Task: estimate the transition-state theory on optB88-vdW//r2SCAN+rVV10 result for MoCl5 adsorbed on a full inhibitor layer of benzoic acid (bound by PhCOOH + NH2* → C7H5O2* + NH3; 4.3 per nm²), less one molecule per cell, on amorphous Si3N4 with 4.3 NH2 and 4.3 NH per nm² (1.16 nm² cell) (remark: not checked against measurements; one patch of a glass that a learned potential made; the slab has a lower form; with estimated vibrations).
Answer: Arrhenius activation energy of molecular desorption (400 °C) 0.70 eV, log10 of the rate constant of molecular desorption in s⁻¹ (250 °C) 9.7, log10 of the rate constant of molecular desorption in s⁻¹ (400 °C) 11.3 and log10 of the rate constant of molecular desorption in s⁻¹ (550 °C) 12.2

Q: What does transition-state theory on HSE06-D3(BJ)//r2SCAN+rVV10 give for HfCl4 adsorbed on a full inhibitor layer of 1,3-diisopropylimidazol-2-ylidene (bound by IiPr + H* → C9H17N2*; 0.7 per nm²) on a-SiO2 (4.1 OH/nm²) (surface cell area 1.45 nm²) (remark: not checked against measurements; one patch of a glass that a learned potential made; the slab has a lower form; with estimated vibrations)?
A: The Arrhenius activation energy of molecular desorption (250 °C) is 2.53 eV, the log10 of the rate constant of molecular desorption in s⁻¹ (150 °C) is -12.2, the log10 of the rate constant of molecular desorption in s⁻¹ (250 °C) is -6.4 and the log10 of the rate constant of molecular desorption in s⁻¹ (350 °C) is -2.5.

Q: What does transition-state theory on r2SCAN+rVV10 give for MoO2Cl2 adsorbed on a full inhibitor layer of isopropanol (bound by iPrOH → C3H7O* + ½ H2; 3.9 per nm²), less one molecule per cell, on bare Mo(110) (1.54 nm² cell) (remark: not checked against measurements; the inhibitors move aside, over an unknown barrier; with estimated vibrations)?
A: The Arrhenius activation energy of molecular desorption (400 °C) is 4.42 eV, the log10 of the prefactor of molecular desorption in s⁻¹ (400 °C) is 18.2, the log10 of the rate constant of molecular desorption in s⁻¹ (250 °C) is -24.5, the log10 of the rate constant of molecular desorption in s⁻¹ (400 °C) is -14.9 and the log10 of the rate constant of molecular desorption in s⁻¹ (550 °C) is -8.9.

Task: estimate the transition-state theory on r2SCAN+rVV10 result for MoCl5 adsorbed on a full inhibitor layer of thiophene (bound by thiophene → C4H3S* + ½ H2; 3.9 per nm²), less one molecule per cell, on clean TiN(100) (surface cell area 1.78 nm²) (remark: not checked against measurements; its electronic state is in doubt; with estimated vibrations).
Answer: Arrhenius activation energy of molecular desorption (400 °C) 3.90 eV, log10 of the prefactor of molecular desorption in s⁻¹ (400 °C) 19.3, log10 of the rate constant of molecular desorption in s⁻¹ (250 °C) -18.3, log10 of the rate constant of molecular desorption in s⁻¹ (400 °C) -9.9 and log10 of the rate constant of molecular desorption in s⁻¹ (550 °C) -4.6

Task: estimate the transition-state theory on r2SCAN+rVV10 result for tetrakis(dimethylamido)hafnium adsorbed on a full inhibitor layer of butanoic acid (bound by nPrCOOH → C4H7O* + O* + ½ H2; 4.0 per nm²), less one molecule per cell, on bare W(110) slab (surface cell area 1.48 nm²) (remark: not checked against measurements; with estimated vibrations).
Answer: Arrhenius activation energy of molecular desorption (250 °C) 1.13 eV, log10 of the prefactor of molecular desorption in s⁻¹ (250 °C) 19.1, log10 of the rate constant of molecular desorption in s⁻¹ (150 °C) 5.7, log10 of the rate constant of molecular desorption in s⁻¹ (250 °C) 8.2 and log10 of the rate constant of molecular desorption in s⁻¹ (350 °C) 10.0

Task: estimate the transition-state theory on optB88-vdW//r2SCAN+rVV10 result for RuO4 adsorbed on a full inhibitor layer of methanesulfonic acid (bound by MeSO3H → CH3SO3* + ½ H2; 5.7 per nm²), less one molecule per cell, on bare Ru(0001) slab (surface cell area 1.57 nm²) (remark: not checked against measurements; its electronic state is in doubt; with estimated vibrations).
Answer: Arrhenius activation energy of molecular desorption (250 °C) 2.91 eV, log10 of the rate constant of molecular desorption in s⁻¹ (150 °C) -17.0, log10 of the rate constant of molecular desorption in s⁻¹ (250 °C) -10.3 and log10 of the rate constant of molecular desorption in s⁻¹ (350 °C) -5.8

Q: What does transition-state theory on HSE06-D3(BJ)//r2SCAN+rVV10 give for Mo(CO)6 adsorbed on a full inhibitor layer of bis(dimethylamino)dimethylsilane (bound by SiMe2(NMe2)2 + H* → SiC4H12N* + C2H7N; 1.8 per nm²), less one molecule per cell, on amorphous Al2O3 with 7.2 OH per nm² (1.11 nm² cell) (remark: not checked against measurements; one patch of a glass that a learned potential made; the slab has a lower form; with estimated vibrations)?
A: The Arrhenius activation energy of molecular desorption (250 °C) is 0.75 eV, the log10 of the rate constant of molecular desorption in s⁻¹ (150 °C) is 7.4, the log10 of the rate constant of molecular desorption in s⁻¹ (250 °C) is 9.2 and the log10 of the rate constant of molecular desorption in s⁻¹ (350 °C) is 10.3.

Q: What does transition-state theory on r2SCAN+rVV10 give for bis(ethylcyclopentadienyl)ruthenium adsorbed on a full inhibitor layer of methanethiol (bound by MeSH → CH3S* + ½ H2; 6.1 per nm²), less one molecule per cell, on bare Cu(111) slab (surface cell area 1.48 nm²) (remark: not checked against measurements; the inhibitors move aside, over an unknown barrier; with estimated vibrations)?
A: The Arrhenius activation energy of molecular desorption (250 °C) is 0.79 eV, the log10 of the prefactor of molecular desorption in s⁻¹ (250 °C) is 18.2, the log10 of the rate constant of molecular desorption in s⁻¹ (150 °C) is 8.8, the log10 of the rate constant of molecular desorption in s⁻¹ (250 °C) is 10.6 and the log10 of the rate constant of molecular desorption in s⁻¹ (350 °C) is 11.8.